Computed values

Within r²SCAN-D4/SMD//B3LYP-D4, the Si–O bond-breaking reaction of the OH⁻ anion with the titanium silicate cluster SiF3-OTi(OH)3 in water (associative pathway, 3 additional explicit waters, etchant concentration 1 mol/L) (remark: this method missed its lab check; includes the metal's uptake of water; the metal may hold too few waters; forms with a further bridge, which can be much lower, were left out) is found to have a Gibbs energy of the fourth transition state relative to the separated reactants (Si-O breaks, 25 °C) of -9.2 kJ/mol and a Gibbs energy of the product complex relative to the separated reactants (25 °C) of -57.3 kJ/mol. the Si–N bond-breaking reaction of Si(OH)F2-NHSiH3 (a cluster representing silicon nitride) with F⁻ and NH4⁺ in water (associative route in 1 M pre-associated etchant with 3 extra explicit solvent waters) was studied in r²SCAN-D4/SMD//B3LYP-D4 (remark: this method missed its lab check), where its Gibbs energy of the fourth transition state relative to the separated reactants (Si-N breaks, 25 °C) equals 11.1 kJ/mol and its Gibbs energy of the product complex relative to the separated reactants (25 °C) equals -37.2 kJ/mol. the aqueous cleavage of the Si-O bond of SiF-O at a corner of the prism Si6O9, on the edge between its two triangles, whose other corners bear H (a cluster model of SiO2) by HF (3 further explicit waters, etchant at 1 mol/L, associative path) was studied in r²SCAN-D4/SMD//B3LYP-D4 (remark: this method missed its lab check), where its Gibbs energy of the fourth transition state relative to the separated reactants (Si-O breaks, 25 °C) equals 37.5 kJ/mol and its Gibbs energy of the product complex relative to the separated reactants (25 °C) equals 20.4 kJ/mol. Within LC-ωPBE-D3(BJ)/SMD//B3LYP-D4, Si-O bond breaking by F⁻(aq) in SiO2 modeled as a Si(OSiH3)F2-OSiH3 cluster (associative pathway, 4 additional explicit waters, etchant concentration 1 mol/L) (remark: this method missed its lab check; in ωB97M-V/SMD it lies below a neighboring minimum, so is no barrier from that side) is found to have a Gibbs energy of the fourth transition state relative to the separated reactants (Si-O breaks, 25 °C) of 34.6 kJ/mol. Within LC-ωPBE-D3(BJ)/SMD//B3LYP-D4, the zirconium silicate model compound SiF3-OZr(OH)3 undergoing Si–O cleavage by HF in aqueous medium (associative pathway, 3 additional explicit waters, etchant concentration 1 mol/L) (remark: this method missed its lab check; in ωB97M-V/SMD it lies below a neighboring minimum, so is no barrier from that side; includes the metal's uptake of water; the metal may hold too few waters; forms with a further bridge, which can be much lower, were left out) is found to have a Gibbs energy of the fourth transition state relative to the separated reactants (H transfer, 25 °C) of -54.7 kJ/mol. the rupture of the Si–N linkage upon H2F3⁻ attack on Si(NH2)(OH)2–N(SiH3)2 (a molecular model of silicon nitride) in aqueous media (associative pathway, 3 additional explicit waters, etchant concentration 1 mol/L) was studied in ωB97M-V/SMD//B3LYP-D4 (remark: this method missed its lab check; in ωB97M-V/SMD it lies below a neighboring minimum, so is no barrier from that side), where its Gibbs energy of the fourth transition state relative to the separated reactants (Si-N breaks, 25 °C) equals -44.6 kJ/mol. Within r²SCAN-D4/SMD//B3LYP-D4, the aqueous oxidation of the Si-H bond of SiH2(NH2)-H (a cluster model of hydrogen-rich nitride or polysilazane) by HO2⁻ (3 further explicit waters, etchant at 1 mol/L, multistep oxidation) (remark: this method missed its lab check) is found to have a Gibbs energy of the fourth transition state relative to the separated reactants (H-O forms, Si-H breaks and O-O breaks, 25 °C) of 2.2 kJ/mol and a Gibbs energy of the product complex relative to the separated reactants (25 °C) of -440.7 kJ/mol. the aqueous cleavage of the Si-O bond of SiF3-OAl(OH)3⁻ (a cluster model of a silicate of Al) by water (helped by H3PO4) (associative pathway, 3 additional explicit waters, etchant concentration 1 mol/L) was studied in ωB97M-V/C-PCM//B3LYP-D4 (remark: this method missed its lab check; in ωB97M-V/SMD it lies below a neighboring minimum, so is no barrier from that side; includes the metal's uptake of water; the metal may hold too few waters; forms with a further bridge, which can be much lower, were left out), where its Gibbs energy of the fourth transition state relative to the separated reactants (H transfer, 25 °C) equals -5.6 kJ/mol.